{"compound": "zinc-blende aluminum arsenide", "space_group": "F-43m, No. 216", "experiment": "shear modulus 44 GPa, Young's modulus 116 GPa, C11 119.3 GPa (zinc blende, 300 K), C12 57.5 GPa (zincblende), C44 57.2 GPa (zinc blende, 300 K), Poisson's ratio 0.26 (zincblende)", "method": "PBE", "shear modulus (VRH average) [GPa]": 39.88, "Hill Young's modulus EH [GPa]": 99.88, "elastic tensor component C11 [GPa]": 104.0, "elastic tensor component C12 [GPa]": 48.87, "elastic tensor component C44 [GPa]": 51.08, "Voigt-Reuss-Hill Poisson ratio ν_VRH": 0.252}
{"compound": "wurtzite zinc oxide", "experiment": "electron mass 0.28 m_e (hexagonal (C6v), single crystal)", "method": "PBE+D3(BJ)", "electron band mass [m_0]": 0.15}